* bare Cu(111) surface, N atom (bonded to O and Co, and to 2 Cu of the surface) of intact adsorbed Co(CO)3(NO), surface coverage 1.14 nm⁻²: r2SCAN on r2SCAN+rVV10 geometries Bader charge of N (ground state) -0.30 e, Bader charge of N (with the core hole, counting its charge) -0.60 e, adsorbate's gain of Bader electrons with the core hole (which overstates the charge transfer) 1.10
* hydroxylated bixbyite In2O3(111), with 3.4 bridging OH per nm², N atom (in C6H18N3Ti; bonded to 2 C and Ti, and to In of the surface; one of 2 alike) of the adsorbed product of the step O-H* + Ti(NMe2)4 → O-Ti(NMe2)3* + HNMe2, coverage 0.56 per nm²: r2SCAN on r2SCAN+rVV10 geometries (remark: the product may have lower forms) Bader charge of N (ground state) -1.26 e, Bader charge of N (with the core hole, counting its charge) -1.20 e, adsorbate's gain of Bader electrons with the core hole (which overstates the charge transfer) 0.26, range of the initial-state N 1s shifts over the like atoms (highest less lowest) 0.24 eV
* β-Si3N4 (P63/m), C on Si's site next to Ti on Si's site, charge -2, atom: N with 1 C at 1.41 Å, 1 Si at 1.69 Å and 1 Ti at 1.92 Å, 1.4 Å from the defect: r²SCAN (remark: the ground state's spin is unsure) Bader charge of N (ground state) -1.72 e, change in the Bader charge of N (from the perfect crystal) 0.59 e
* bare Mo(110), N atom (bonded to 2 C and Zr) of intact adsorbed Zr(NEtMe)4, coverage 0.65 per nm²: r2SCAN on r2SCAN+rVV10 geometries (remark: the hole is probably overscreened in this small cell; a charge-transfer final state, so the main line may lie higher) Bader charge of N (with the core hole, counting its charge) -1.20 e, adsorbate's gain of Bader electrons with the core hole (which overstates the charge transfer) 0.71
* bare InP(110), N atom (bonded to 2 C and Si, and to In of the surface) of intact adsorbed SiMe3(NMe2), coverage 0.68 per nm²: r2SCAN on r2SCAN+rVV10 geometries Bader charge of N (ground state) -1.47 e, Bader charge of N (with the core hole, counting its charge) -1.31 e, adsorbate's gain of Bader electrons with the core hole (which overstates the charge transfer) 0.22
* AlNi3 (Pm-3m), one N atom captured by the Ni monovacancy, N adjacent to 5 Ni: r²SCAN (remark: run without spin, though r2SCAN would give the crystal moments) Bader charge of N -1.00 e, Bader volume of N 8.4 Å³
* GaN, Zn-Sc pair (Zn_Ga–Sc_Ga), charge -1, atom: N with 2 Ga at 1.90 Å, 1 Zn at 2.02 Å and 1 Sc at 2.03 Å, 2.0 Å from the defect: r²SCAN Bader charge of N (ground state) -1.65 e, change in the Bader charge of N (from the perfect crystal) -0.04 e
* Ti5Si3 (P63/mcm), N migration by the interstitial mechanism, at the highest saddle for diffusion along [001], N next to 3 Ti: r²SCAN Bader charge of N -1.56 e, Bader volume of N 13.6 Å³
* (0001) surface of α-quartz (SiO2) with 9.7 geminal silanol groups per nm², N atom (in C6H20AlN3; bonded to H, 2 C and Al; donating an H bond to O; N-C 1.48 to 1.49 Å, N-Al 1.98 Å) of reacted Al(NMe2)3 (turned into C6H20AlN3 (with H2 from the slab, on O)), surface coverage 0.70 nm⁻²: r2SCAN on r2SCAN+rVV10 geometries (remark: other products may be lower) Bader charge of N (ground state) -1.34 e, Bader charge of N (with the core hole, counting its charge) -1.28 e, adsorbate's gain of Bader electrons with the core hole (which overstates the charge transfer) 0.09
* amorphous HfO2 and amorphous SiO2 between TiN(001) electrodes with 1.7 more O per nm², N atom (bonded to 4 Ti at 2.04 to 2.20 Å and 1 Hf at 2.30 Å; 2.1 Å from the defect's centre; in the electrode's outer plane against the amorphous HfO2) at a Ti vacancy (in the electrode's outer plane against the amorphous HfO2) in a stack: r²SCAN (remark: one small model of the interface; the stack has a lower, rebuilt form) Bader charge of N (ground state) -1.72 e
* pristine AlN(10-10), surface N atom (bonded to 3 Al, and to Al of the adsorbate; level with the adsorbate-free surface's top heavy atom) beside intact adsorbed AlEt3, surface coverage 1.08 nm⁻²: r2SCAN on r2SCAN+rVV10 geometries (remark: partly dissociated, with a bond stretched by over 18%; at best metastable, as a reacted form is lower) Bader charge of N (ground state) -2.42 e, Bader charge of N (with the core hole, counting its charge) -1.79 e
* hydroxylated anatase TiO2(001) at a terminal OH coverage of 4.7 nm⁻², N atom (bonded to 2 H and C, and to Ti of the surface) of intact adsorbed BuNH2, surface coverage 0.78 nm⁻²: r2SCAN on r2SCAN+rVV10 geometries (remark: the real surface's full reconstruction is left out; at best metastable, as a reacted form is lower) Bader charge of N (ground state) -1.18 e, Bader charge of N (with the core hole, counting its charge) -1.26 e, adsorbate's gain of Bader electrons with the core hole (which overstates the charge transfer) 0.19
* monoclinic HfO2, Li-N pair (Li_i–N_O), charge 0, on the O site with 4 Hf at 2.14 to 2.25 Å, atom: N with 1 Li at 2.09 Å, 4 Hf at 2.14 to 2.22 Å and 3 O at 2.61 to 2.68 Å, part of the defect: r²SCAN Bader charge of N (ground state) -1.75 e
* pristine TiN(100), N atom (in C4H12HfN2; bonded to 2 C and Hf, and to Ti of the surface) of the adsorbed product of the step Hf(NMe2)3* → Hf(NMe2)2* + NMe2* (earlier: Hf(NMe2)4 dissociates at its bond to NMe2), surface coverage 0.86 nm⁻²: r2SCAN on r2SCAN+rVV10 geometries (remark: the program warned about the relaxation's electronic state; the product may have lower forms) Bader charge of N (ground state) -1.31 e, Bader charge of N (with the core hole, counting its charge) -1.22 e, adsorbate's gain of Bader electrons with the core hole (which overstates the charge transfer) 0.68
* hexagonal BN, vacancy-Si pair (V_B–Si_B), at the experimental lattice parameters, charge state 0: r²SCAN Bader charge of N (one atom 2.8 Å from the defect's centre) -2.22 e, Bader charge of B (one atom 3.0 Å from the defect's centre) 2.20 e, Bader charge of B (one atom 3.3 Å from the defect's centre) 2.22 e, Bader charge of N (one atom 3.3 Å from the defect's centre) -2.23 e, Bader charge of B (mean over 2 atoms 3.4 Å from the defect's centre) 2.21 e, Bader charge of B (one atom 3.5 Å from the defect's centre) 2.22 e
* 1 ML H(fcc)/Ru(0001), N atom (bonded to 2 C and Si) of intact adsorbed SiH3(NEt2), surface coverage 0.99 nm⁻²: r2SCAN on r2SCAN+rVV10 geometries Bader charge of N (ground state) -1.48 e, Bader charge of N (with the core hole, counting its charge) -1.31 e, adsorbate's gain of Bader electrons with the core hole (which overstates the charge transfer) 0.57
* monoclinic ZrO2 (P21/c), Ge on Zr's site next to N on O's site, charge +1, on the O site with 3 Zr at 2.05 to 2.16 Å, atom: N with 1 O at 1.49 Å, 1 Ge at 1.88 Å and 2 Zr at 2.26 to 2.44 Å, part of the defect: r²SCAN Bader charge of N (ground state) -0.87 e
* bare In0.5Ga0.5As(110), N atom (bonded to 2 C and Si) of intact adsorbed SiMe2(NMe2)2, coverage 0.69 per nm²: r2SCAN on r2SCAN+rVV10 geometries (remark: the alloy is an ordered stand-in) Bader charge of N (ground state) -1.60 e, Bader charge of N (with the core hole, counting its charge) -1.34 e, adsorbate's gain of Bader electrons with the core hole (which overstates the charge transfer) 0.11
* clean (11-20) surface of the 4H polytype of SiC, N atom (bonded to 2 C and Hf, and to Si of the surface; one of 3 alike) of intact adsorbed Hf(NMe2)4, surface coverage 0.93 nm⁻²: r2SCAN on r2SCAN+rVV10 geometries (remark: partly dissociated, with a bond stretched by over 18%) Bader charge of N (ground state) -1.45 e, Bader charge of N (with the core hole, counting its charge) -1.30 e, adsorbate's gain of Bader electrons with the core hole (which overstates the charge transfer) 0.22, range of the initial-state N 1s shifts over the like atoms (highest less lowest) 0.49 eV
* TiN(001)/a-Al2O3/TiN(001) (+5.2 O/nm²), N atom (bonded to 6 Ti at 2.10 to 2.17 Å; 3.0 Å from the defect's centre; 2.1 Å into the electrode from the electrode's outer plane) at O on N's site (4.3 Å into the electrode from the electrode's outer plane) in a stack: r²SCAN (remark: one small model of the interface; the stack has a lower, rebuilt form) Bader charge of N (ground state) -1.82 e